Within LDA, B20 CrGe is found to have a magnetization M of 0.2 Bohr magnetons per atom.
orthorhombic Ca₃Mg₃Ni₄O₁₂ in Cmmm was studied in PBEsol, where its magnetization M equals 0.2 Bohr magnetons per atom.
Within PBEsol, the (110) facet of tetragonal MnNi₂Ga₃ in P4/mmm (3.9 Å film) (remark: doubtful) is found to have a magnetization M of 0.6 Bohr magnetons per atom.
Within r2SCAN, the (001) facet of orthorhombic GdRu₂B₂ in Fddd (9.7 Å film) is found to have a magnetization M of 1.4 Bohr magnetons per atom.
A film, in (100) orientation, of Pt₄Ni₅ (about 8 Å thick ({110} on the underlying cubic axes)) was studied in HSEsol (remark: doubtful: the cells may be in different spin or electronic states, so their differences needn't come from the stated change), where its magnetization M equals 0.8 Bohr magnetons per atom.
orthorhombic IrRh₂Co₅ in C222₁ was studied in r2SCAN, where its magnetization M equals 1.6 Bohr magnetons per atom.
The (110) facet of cubic Co₂GaGe in Fm3̄m (6.1 Å film) was studied in HSE12s, where its magnetization M equals 0.9 Bohr magnetons per atom.
orthorhombic V₂Cr₂GaSe₈ in Imm2 was studied in HSE06, where its magnetization M equals 0.7 Bohr magnetons per atom.
Within HISS, KTlInTiCl6 in R3 is found to have a magnetization M of 0.1 Bohr magnetons per atom.
Within PBEsol+SOC, Ni₂SiO₄ spinel is found to have a magnetization M of 0.6 Bohr magnetons per atom.
Within MVS, orthorhombic SmVO₃ in Pnma is found to have a magnetization M of 1.4 Bohr magnetons per atom.
The (100) facet of tetragonal Cs₂ReFBr₅ in I4mm (7.5 Å film) was studied in r2SCAN (remark: not the ground state), where its magnetization M equals 0.3 Bohr magnetons per atom.